Calculated properties

We ran RPBE on a single magnesium atom on the (211) face of tungsten (remark: the same calculation in r2SCAN+rVV10 missed its lab check on metal adatoms) and found that its E_ad, free-atom reference (negative for exothermic adsorption) is -2.158 eV.
When the complex formed by hafnium at the aluminum position and hydrogen in an interstitial position in sapphire (Al2O3) (charge -1, spin 1/2, about C1 symmetry, nucleus: Hf with 1 H at 1.76 Å and 6 O at 2.07 to 2.21 Å, part of the defect and with the most spin) is calculated with r2SCAN on HSE06 geometries (remark: hardly checked against measurements for such a metal; the orbital term is left out, and may be large; the isotropic part lacks core polarization), the A_iso(¹⁷⁷Hf) is -80.9 MHz and the ¹⁷⁷Hf anisotropic hyperfine parameter b (A∥ = a + 2b) is 15.4 MHz.
We ran LAK on r2SCAN geometries on an In atom (neighbours O at 2.05, 2.06, 2.11 and 2.23 Å; H at 2.10 Å; nearest metal In at 3.30 Å; 2.1 Å from the defect) at an O vacancy holding two H (charge +2; as one H on metal and a hydroxyl; the missing O was bonded to 4 In; nearest metals In at 2.2 Å, In at 2.2 Å, In at 2.2 Å, In at 2.7 Å and In at 3.8 Å) in a-InGaO (In:Ga = 3:1) (remark: such values missed their lab check, which had only other elements; a learned potential made the glass) and found that its ¹¹⁵In NQCC (C_Q) is 168 MHz and its η (EFG) is 0.70.
We ran r²SCAN on cleavage through a sheet of Y on Rh sites in the (111) plane of cubic Rh (space group Fm-3m) (4.0 Y atoms/nm² (1 per 4 primitive surface cells), charge-neutral supercell, cleaved between atomic layers 2.19 Å apart) (remark: r2SCAN probably overstates the clean faces' magnetism) and found that its rigid-body separation energy E_sep at a crack opening of 0.25 Å is 0.355 J m-2, its rigid-body separation energy E_sep at a crack opening of 0.45 Å is 0.896 J m-2, its rigid-body separation energy E_sep at a crack opening of 0.5 Å is 1.041 J m-2, its rigid-body separation energy E_sep at a crack opening of 0.65 Å is 1.471 J m-2, its rigid-body separation energy E_sep at a crack opening of 0.9 Å is 2.124 J m-2 and its rigid-body separation energy E_sep at a crack opening of 1.4 Å is 3.072 J m-2.